Calculated properties

r2SCAN predicts that W₂Ta₂GdC₅ (#166) has an atomic volume of 12 A^3/atom.